Computed values

When MnTiCaSrO6 (No. 47) (+1.5% biaxial strain in (001), no Poisson relaxation) is calculated with PET-OMat-S (machine-learned potential), the strain energy is 5.843 meV atom⁻¹ and the ⟨σ∥⟩ (tension positive) is 5.163 GPa.
When Ta3Mo2CrN6 (C2/m) (-2.25% biaxial strain in the (001) plane) is calculated with PET-OMat-S (machine-learned potential), the strain energy is 18.27 meV atom⁻¹ and the ⟨σ∥⟩ (tension positive) is -13.73 GPa.
We ran DFT-PBEsol on Al3GaIn2N6 (No. 8) (uniaxially strained by -0.8% along [010]) and found that its strain energy is 0.624 meV atom⁻¹ and its longitudinal stress in uniaxial tension (+) or compression (−) is -1.957 GPa.
When Ni3PdPt4Si8 (No. 6) ((001) biaxial strain, ε = -1.6%) is calculated with MACE-MPA-0 (machine-learned potential), the strain energy is 5.410 meV atom⁻¹ and the ⟨σ∥⟩ (tension positive) is -3.919 GPa.